When inward diffusion of F at the W(110) surface (the most weakly bound atom of an adsorbed layer of 10.5 F atoms/nm² (6 per cell), with the others left on the surface, from its most stable site up to 2.15 Å deep to that 2.15 to 4.3 Å deep) is calculated with RPBE on rescaled rev-vdW-DF2 geometries (remark: not checked against measurements; the saddle leads to a state with another adatom moved; not the effective barrier, as the route passes a lower minimum that would trap the atom), the energy of the saddle point relative to the starting site (without zero-point energy) is 1.74 eV.

When a single Mn adatom at an A step (with a square microfacet) of Cu(111) is calculated with r2SCAN+rVV10 (remark: this method missed its lab check on barriers), the hopping barrier on the upper terrace is 0.033 eV, the hopping barrier along the step's foot is 0.237 eV, the barrier for descending the step by a hop, from its upper edge is 0.551 eV, the Ehrlich-Schwoebel barrier by a hop (descent saddle less terrace saddle) is 0.552 eV, the barrier for descending the step by exchange, from its upper edge is 0.435 eV and the Ehrlich-Schwoebel barrier by exchange (descent saddle less terrace saddle) is 0.435 eV.

We ran r2SCAN+rVV10 on a shorted capacitor of polar (Pca21) HfO2 (001) between Mo(110) electrodes (8 cation planes thick, bcc Mo strained to fit the film, abrupt single-domain model, polarization counted from cubic fluorite, with 1/2 N added for each outermost cation at its top interface, polarized away from the top interface) (remark: not checked against measurements) and found that its shift of the top interface's electron barrier from the stoichiometric interface's is 0.00 eV.

We ran CCSD(T) with measured sublimation enthalpies on the reaction Pt(CH3)2(cod)(g) + 10 HCOOH(g) → Pt(s) + 20 CO(g) + 19 H2(g) (cod: 1,5-cyclooctadiene) and found that its reaction enthalpy at 298 K is 14.49 eV.

When the band of the O-H stretch of hydrogen-bonded OH bonded to Hf (one mode per cell) at the reacting site after the step O-Hf(C5H5)(NMe2)(OH)* + H2O → O-Hf(C5H5)(OH)2* + HNMe2 (earlier: HfCp(NMe2)3 binds at O-H and loses NMe2 as HNMe2, then H2O replaces the grafted group's NMe2 with OH, releasing HNMe2) on α-cristobalite SiO₂(101) slab bearing 4.9 single silanols (≡Si-OH) per square nanometer of surface (1.6 nm² cell) is calculated with rev-vdW-DF2 (remark: the product may have lower forms), the mean length of the stretching bonds is 0.979 Å.

When a substitutional Cd impurity at the Hf site (CdHf) in monoclinic HfO₂ (space group P2₁/c, No. 14) (charge -1, spin 1/2, about C1 symmetry, nucleus: Hf with 7 O at 2.08 to 2.16 Å, 2.08 Å from the atom with the most spin) is calculated with r2SCAN on HSE06 geometries (remark: this charge is never the stable one), the net spin on the atom (in its Voronoi cell) is -0.015 electrons.

When the complexation equilibrium [Cu(H₂O)₆]²⁺ + C₆H₈N₃O₂⁻ ⇌ [Cu(C₆H₈N₃O₂)(H₂O)₄]⁺ + 2 H₂O in water (ligand, in any protonation state: L-histidinate) is calculated with r2SCAN-D4/SMD//B3LYP-D4 with no outer waters (remark: the same calculation in ωB97M-V/SMD missed its lab check; the method's mean absolute error on like measurements is 10.1 log units), the log10 of the binding constant at 25 °C is 23.2.

When a single Co atom adsorbed on Zr(0001) is calculated with PBEsol (remark: the same calculation in r2SCAN+rVV10 missed its lab check on barriers; the adatom is metastable, as it's lower once it enters or rearranges the surface; functionals disagree on its spin), the hopping diffusion barrier in the easiest direction is 0.386 eV.

When Hf on Mo's site in MoSi2 (space group I4/mmm) (rich limits set by the pure elements or spontaneous vacancies, ignoring other compounds) is calculated with PBEsol on r2SCAN geometries (remark: not checked against measurements; may not be converged with the cell's size), the solution energy (Mo-rich, Hf from bulk Hf) is 1.06 eV and the solution energy (Si-rich, Hf from bulk Hf) is -0.74 eV.

When the gas-phase silylation Cu(iPr-amd) + Si2Cl6 → Cu(SiCl3) + SiCl3N(C(CH3)(NCH(CH3)2))(CH(CH3)2) (iPr-amd: N,N'-diisopropylacetamidinate) is calculated with PW6B95-D3(BJ)//ωB97X-D3(BJ) (remark: not checked against measurements; the saddle lies below the separated products), the activation enthalpy at 298 K (from separated reactants, singlet path) is -135.3 kJ/mol.

We ran r2SCAN on a Ga atom (with a share of the trapped electrons; neighbours O at 1.88, 1.90 and 1.94 Å; nearest metal Zn at 2.53 Å; 1.61 Å from the defect) at an O vacancy (charge 0; the missing O was bonded to 1 Ga and 3 Zn; nearest metals Ga at 1.6 Å, Zn at 1.6 Å, Zn at 2.1 Å, Zn at 2.4 Å and Ga at 3.4 Å) in amorphous In-Ga-Zn oxide (In:Ga:Zn = 1:3:6) (remark: a learned potential made the glass) and found that its gain of s electrons in the atom's sphere (relative to the same atom without the defect) is 0.09.

We ran r2SCAN on an O atom (bonded to 1 In, 1 Ga and 2 Zn; 3.30 Å from the defect) at an O vacancy (charge 0; the missing O was bonded to 3 In and 1 Zn; nearest metals Zn at 1.5 Å, In at 2.1 Å, In at 2.1 Å, In at 2.6 Å and In at 3.5 Å) in amorphous In-Ga-Zn oxide (In:Ga:Zn = 2:1:1) (remark: not checked against measurements; a learned potential made the glass; it may ionize in a larger cell; with the core hole its sign may differ) and found that its initial-state O 1s binding-energy shift (relative to its element's mean in the defect-free film) is -0.13 eV and its initial-state O 1s binding-energy shift (relative to the same atom without the defect) is -0.03 eV.

When a substitutional Ta impurity at the Al site (TaAl) in gallium aluminum phosphide (Ga₃AlP₄) (space group P-43m, No. 215) (an ordered alloy) is calculated with DD-RSH-CAM, the highest stable charge is 2 e.

When the recoil ejection of ZrF from the surface of surface-fluorinated monoclinic ZrO₂(-111) (F areal density 18.0 nm⁻²) (kick along the outward normal to the group ZrF as a whole with ligands that it shared with its neighbours, which has 3 Zr-O, 3 Zr-F and 1 F-Zr bonds to the surface and whose Zr lies 2.30 Å below the highest atom, 1.33 nm² cell at 0 K) is calculated with HSE06 on r2SCAN geometries (remark: not checked against measurements), the frozen-atom removal energy (to take neutral ZrF far away with every atom frozen) is 18.60 eV.

We ran rev-vdW-DF2 on the band of the Al-Cl stretch of Cl bonded to Al (one mode per cell) at the reacting site after the step MoCl4* → MoCl3* + Cl* (earlier: MoCl5 dissociates at its bond to Cl) on bare Al(111) (1.1 nm² cell) (remark: such values missed their lab check in r2SCAN+rVV10; the product may have lower forms) and found that its harmonic wavenumber is 497 cm-1.

We ran r2SCAN on HSE06 geometries on B on Ga's site next to a vacancy of Ga in zinc-blende GaAs (space group F-43m) (charge 0, spin 3/2, about Cs symmetry) (remark: the ground state is unsure) and found that its net spin on all the As atoms is 2.60 electrons, its net spin on all the B atoms is 0.01 electrons and its net spin on all the Ga atoms is 0.39 electrons.